First-principles data

formula & symmetry & theory & density of states within about 0.2 eV of the Fermi level [states/eV per atom] & mean Fermi velocity [10⁵ m/s] \\
\hline
Fe$_{2}$AlSi & #225 & DFT-LDA & 0.773 & 3.220 \\